* α-quartz SiO2 (space group P3221), Ge on Si's site next to interstitial H, charge 0, spin 1/2, about C1 symmetry, nucleus: O with 1 Si at 1.60 Å and 1 Ge at 1.74 Å, 1.74 Å from the atom with the most spin: HSE06 (remark: this charge is never the stable one) a_iso(¹⁷O) -86.3 MHz, ¹⁷O anisotropic HFCC A_aniso (A∥ = A_iso + 2A_aniso) -15.4 MHz, nuclear quadrupole coupling constant of ¹⁷O -6.58 MHz, EFG asymmetry (V_xx − V_yy)/V_zz 0.19, Voronoi spin population of the atom 0.090 electrons, s-orbital spin population in the atom's PAW sphere 0.010 electrons